Calculated properties

GGA-PBEsol predicts that Sn3Ge4Si3 (Imm2) (+1.5% biaxial strain in the (001) plane) has a volume per atom of 26 Å3/atom.
HSE gives hexagonal C2 Ga1 Se1 Ti4 (P-6m2) a volume per atom of 13 Å3/atom.
PET-OMat-S (machine-learned potential) predicts that orthorhombic Al1 Co4 Mn3 (Cmmm) (Cmmm ordering, 33% unlike pairs) has a volume per atom of 12 Å3/atom.
HSE06+D3(BJ) predicts that monoclinic C8H4As2 (P21/c) has a volume per atom of 14 Å3/atom.
PET-OMat-S+D3(BJ) (machine-learned potential) gives CaMgTi4O10 (Amm2) (-1% uniaxial strain along [001]) a volume per atom of 14 Å3/atom.
r2SCAN+rVV10 predicts that monoclinic Mo1 Se4 Sn1 (Cm) (at 4 GPa) has a volume per atom of 22 Å3/atom.
PET-MAD-S 1.6 (machine-learned potential) predicts that tetragonal As1 Ba2 F2 Mg2 Sb1 (P4mm) has a volume per atom of 25 Å3/atom.
rVV10 predicts that triclinic C16H4Br4N4 (P-1) has a volume per atom of 13 Å3/atom.